Simulation summary

When a Si dangling bond (backed by three Si, a model of the Pb1 centre) with N in place of the Si near the interface of Si4O5N2 on Si(001) (1.1 Å into the Si from interface 2) is calculated with DFT-HSE06 (remark: one site in one model; not checked against measurements), the passivation reaction energy (negative if exothermic) exchanging atoms with N2 molecules and Si (Fermi level at mid-gap of Si) is -1.54 eV.